Relaxed structures from a DFT study of a free-standing 0.62 nm thick (110) film of CoSi (P213); 12 atomic layers, both faces Si-terminated and cut 0.58 Å above the next Co/Si layer, with 3.7 H atoms/nm² adsorbed in an ordered layer on the top face

They can include metastable forms, forms that only their symmetry keeps from distorting, and reference structures, such as a clean host or a free molecule. Many lattices were held, and may come from another functional.

A film (8 Co, 1 H and 8 Si atoms), relaxed in PBEsol:
17
Lattice="4.3833 0 0 0 6.1989 0 0 0 20.8" pbc="T T F"
Si 1.591 4.53 7.579
Si 0.655 2.091 8.093
Co 3.8 3.993 8.155
Co 2.811 1.649 8.736
Co 0.682 6.176 8.941
Si 2.922 5.68 9.49
Co 1.587 3.779 9.734
Si 3.729 3.139 10.23
Si 1.536 1.535 10.557
Co 3.794 0.904 11.094
Si 0.75 5.228 11.304
Co 2.894 4.717 11.835
Co 0.623 3.057 12.096
Co 1.635 0.718 12.639
Si 2.872 2.599 12.704
Si 3.793 0.119 13.231
H 0.052 2.897 13.533

A film (8 Co, 1 H and 8 Si atoms), relaxed in PBEsol:
17
Lattice="4.3833 0 0 0 6.1989 0 0 0 20.8" pbc="T T F"
Si 1.566 4.541 7.586
Si 0.629 2.124 8.099
Co 3.78 4.023 8.175
Co 2.777 1.69 8.759
Co 0.657 0.009 8.944
Si 2.892 5.719 9.459
Co 1.59 3.836 9.755
Si 3.702 3.156 10.242
Si 1.483 1.542 10.577
Co 3.733 0.875 11.104
Si 0.698 5.216 11.336
Co 2.845 4.694 11.983
Co 0.554 3.024 12.062
Co 1.571 0.686 12.667
Si 2.78 2.569 12.71
Si 3.764 0.266 13.287
H 3.262 4.709 13.457

A film (8 Co, 1 H and 8 Si atoms), relaxed in PBEsol:
17
Lattice="4.3833 0 0 0 6.1989 0 0 0 20.8" pbc="T T F"
Si 1.509 4.508 7.526
Si 0.579 2.069 8.044
Co 3.719 3.969 8.105
Co 2.733 1.621 8.701
Co 0.598 6.153 8.901
Si 2.838 5.649 9.44
Co 1.511 3.76 9.676
Si 3.652 3.111 10.177
Si 1.444 1.498 10.516
Co 3.687 0.852 11.059
Si 0.651 5.188 11.271
Co 2.79 4.662 11.811
Co 0.558 2.997 12.023
Co 1.534 0.706 12.644
Si 2.805 2.565 12.619
Si 3.694 0.015 13.209
H 0.696 1.937 13.322

A film (8 Co, 1 H and 8 Si atoms), relaxed in r2SCAN:
17
Lattice="4.3833 0 0 0 6.1989 0 0 0 20.8" pbc="T T F"
Si 1.506 4.513 7.521
Si 0.581 2.076 8.051
Co 3.718 3.972 8.103
Co 2.733 1.621 8.706
Co 0.591 6.153 8.901
Si 2.833 5.648 9.441
Co 1.51 3.759 9.672
Si 3.653 3.11 10.176
Si 1.443 1.492 10.515
Co 3.687 0.849 11.067
Si 0.645 5.188 11.275
Co 2.784 4.659 11.814
Co 0.56 2.994 12.017
Si 2.804 2.556 12.598
Co 1.528 0.702 12.652
Si 3.687 0.004 13.216
H 0.732 1.966 13.317

A film (8 Co, 1 H and 8 Si atoms, net moment 3 μB), relaxed in r2SCAN:
17
Lattice="4.3833 0 0 0 6.1989 0 0 0 20.8" pbc="T T F"
Si 1.495 4.493 7.506
Si 0.589 2.079 8.051
Co 3.707 3.938 8.107
Co 2.758 1.605 8.687
Co 0.61 6.168 8.895
Si 2.838 5.621 9.438
Co 1.508 3.747 9.67
Si 3.654 3.125 10.198
Si 1.439 1.52 10.516
Co 3.687 0.861 11.043
Si 0.643 5.193 11.266
Co 2.777 4.668 11.809
Co 0.556 3.001 12.044
Co 1.518 0.71 12.643
Si 2.8 2.566 12.614
Si 3.678 0.003 13.216
H 0.74 1.962 13.342

A film (8 Co, 1 H and 8 Si atoms), relaxed in PBEsol:
17
Lattice="4.3833 0 0 0 6.1989 0 0 0 20.8" pbc="T T F"
Si 1.489 4.506 7.523
Si 0.557 2.079 8.047
Co 3.702 3.977 8.116
Co 2.707 1.633 8.699
Co 0.58 6.159 8.892
Si 2.817 5.664 9.425
Co 1.504 3.776 9.675
Si 3.624 3.104 10.191
Si 1.43 1.502 10.528
Co 3.678 0.847 11.049
Si 0.605 5.166 11.246
Co 2.759 4.674 11.872
Co 0.514 2.981 12.009
Co 1.546 0.634 12.643
Si 2.747 2.564 12.684
Si 3.745 0.221 13.214
H 2.088 5.391 13.233

A film (8 Co, 1 H and 8 Si atoms), relaxed in r2SCAN:
17
Lattice="4.3833 0 0 0 6.1989 0 0 0 20.8" pbc="T T F"
Si 1.478 4.508 7.516
Si 0.549 2.084 8.049
Co 3.691 3.976 8.111
Co 2.698 1.632 8.701
Co 0.565 6.159 8.89
Si 2.805 5.66 9.422
Co 1.494 3.774 9.668
Si 3.616 3.103 10.189
Si 1.424 1.495 10.526
Co 3.667 0.842 11.051
Si 0.59 5.161 11.254
Co 2.745 4.664 11.863
Co 0.507 2.971 12.002
Co 1.547 0.624 12.648
Si 2.738 2.556 12.673
Si 3.749 0.255 13.222
H 2.227 5.414 13.259

A film (8 Co, 1 H and 8 Si atoms, net moment 3.7 μB), relaxed in r2SCAN:
17
Lattice="4.3833 0 0 0 6.1989 0 0 0 20.8" pbc="T T F"
Si 1.469 4.485 7.506
Si 0.56 2.081 8.053
Co 3.681 3.935 8.117
Co 2.727 1.612 8.685
Co 0.585 6.166 8.884
Si 2.812 5.63 9.423
Co 1.491 3.756 9.686
Si 3.615 3.11 10.21
Si 1.42 1.513 10.523
Co 3.672 0.857 11.033
Si 0.59 5.179 11.245
Co 2.747 4.675 11.858
Co 0.513 2.995 12.031
Co 1.529 0.64 12.627
Si 2.733 2.559 12.676
Si 3.737 0.261 13.246
H 2.211 5.424 13.241
